InGaZnO$_4$ (amorphous), O atom (bonded to 1 In and 2 Ga; 3.87 Å from the defect) at interstitial H (charge -1; as a hydroxyl; nearest metals Ga at 2.5 Å, Zn at 2.7 Å, In at 3.0 Å, In at 3.2 Å and Zn at 3.6 Å); HSE06 on r2SCAN geometries (remark: such values missed their lab check; a learned potential made the glass; metals trap two of the electrons, and in HSE06 such forms are almost never as stable as charge +1; includes a lasting rearrangement of the glass); quadrupole coupling C_Q of ¹⁷O 5.79 MHz